Calculations on the (100) surface of YMn2Si2 (I4/mmm) (3.8 Å film) with PBEsol+SOC yield a density of states within about 0.2 eV of the Fermi level of 0.813 states/eV per atom, a largest spin moment on one atom of 2.606 μB and a largest orbital moment on one atom, in size of 0.016 μB. Calculations on the (0 0 1) Sn₂RhCa surface (Cmcm) (14.9 Å thick film) with PBEsol (remark: doubtful) yield a density of states within about 0.2 eV of the Fermi level of 0.451 states/eV per atom. Calculations on a (101) film of Sc3Ru2Pt (about 12 Å thick ({310} on the underlying cubic axes), with Rh for the outermost Ru) with rev-vdW-DF2 (remark: doubtful) yield a density of states within about 0.2 eV of the Fermi level of 0.509 states/eV per atom. Calculations on a (110)-oriented film of RhIrW₂ (thickness ≈ 8 Å, Ni substituted for the outermost Rh) with HSEsol yield a density of states within about 0.2 eV of the Fermi level of 0.557 states/eV per atom.